Computed values

Task: estimate the r²SCAN + spin-orbit coupling result for CB electrons in clinopyroxene CaMgGe2O6.
Answer: peak thermoelectric power factor per relaxation time at room temperature 2.6 ×10¹⁰ W/(m K² s), peak thermoelectric power factor per relaxation time at 600 K 7.3 ×10¹⁰ W/(m K² s) and peak thermoelectric power factor per relaxation time at 900 K 13 ×10¹⁰ W/(m K² s)

Task: estimate the r2SCAN meta-GGA result for Mg3CdS4 [P-43m].
Answer: position of the strongest Raman peak 83 1/cm, area fraction of the most intense Raman line in per cent 66, differential Raman cross section per unit volume of the strongest line 140 ×10⁻⁹ per cm per sr, differential Raman cross section per unit volume summed over all lines 220 ×10⁻⁹ per cm per sr and mean ε_∞ 4.13

Task: estimate the r2SCAN meta-GGA result for rock-salt CaO [Fm-3m, No. 225].
Answer: one-dimensional r.m.s. amplitude of vibration of calcium atoms at 0 K 0.044 Å and one-dimensional r.m.s. amplitude of vibration of oxygen atoms at 0 K 0.057 Å

Q: What does r2SCAN meta-GGA give for TiAuAl [P63/mmc]?
A: The F_vib including zero-point energy at 50 K is 34 meV per atom, the F_vib including zero-point energy at 100 K is 30 meV per atom, the F_vib including zero-point energy at 200 K is 11 meV per atom, the F_vib including zero-point energy at 298 K is -19 meV per atom, the F_vib including zero-point energy at 600 K is -151 meV per atom and the F_vib including zero-point energy at 1000 K is -385 meV per atom.